Computed values

At the optB88-vdW//rev-vdW-DF2 level, CH3NH* → CH2NH* + H* on the Mo/N-terminated β-Mo2N(001) surface (remark: not checked against measurements) shows a ΔE_rxn (species adsorbed separately) of -0.28 eV.